DFT results

compound	space group	theory	volume [A^3/atom]
Ba2NiSbO6	Fm-3m	TPSS	13
IrZnCuGa	F-43m	PET-OMAD-S (machine-learned potential)	13